First-principles data

Ga5P3As2 [R3m] (+2.4% equibiaxial strain in (0001), other strain components zero) was studied in PET-MAD-S 1.6+D3(BJ) (machine-learned potential), where its energy relative to the unstrained structure equals 13.26 meV/atom and its average in-plane stress (tensile positive) equals 4.025 GPa.